{"compound": "Si4Ge3Sn", "space_group": "R3m", "system": "Mg substituting for Sn, 1 in 4", "method": "PET-OMAD-S (machine-learned potential)", "substitution energy [eV]": 1.0}
{"compound": "InAl2GaPAs3", "space_group": "No. 6", "method": "r2SCAN", "volume [A^3/atom]": 23}
{"compound": "Pt3Ag2", "space_group": "No. 12", "method": "PET-MAD-S 1.6 (machine-learned potential)", "G_VRH [GPa]": 40.34, "polycrystalline Young's modulus (Hill) [GPa]": 111.1, "Voigt-Reuss-Hill Poisson ratio ν_VRH": 0.377, "aggregate compressional wave velocity VP [km s⁻¹]": 3.520, "transverse wave speed cT in a polycrystalline solid [km s⁻¹]": 1.563, "θD^el [K]": 207.9}
{"compound": "InBiBr6", "system": "2D sheet", "method": "PBE+D3", "frequency of the highest optical mode at Γ in the computed cell [1/cm]": 199.8}
{"compound": "chalcopyrite silver gallium disulfide", "system": "(110) surface plane, film thickness 6.0 Å", "method": "r²SCAN+D4", "conduction band minimum below the vacuum level [eV]": 3.8}
{"compound": "Sn2PbSeTe2", "space_group": "No. 156", "method": "HSE06", "calculated width of the largest electronic gap close to EF [eV]": 0.313, "calculated E_LUMO − E_HOMO [eV]": 0.313}
{"compound": "antifluorite dilithium selenide", "space_group": "No. 225", "system": "(111) surface plane, film thickness 6.9 Å", "method": "PBEsol", "conduction band minimum below the vacuum level [eV]": 1.5}
{"compound": "SrCd2As2", "space_group": "P-3m1", "system": "(10-11) surface, 6.8 Å film", "method": "PBE", "conduction band minimum below the vacuum level [eV]": 3.1}